At the PBEsol level, GeSiO4 in No. 43 (+3% uniaxial strain parallel to [001]) shows a hole effective mass (harmonic mean over directions) of 2.195 mₑ, an E_strained − E_unstrained of 2.816 meV per atom and a σ_uniaxial (tensile > 0) of 2.095 GPa.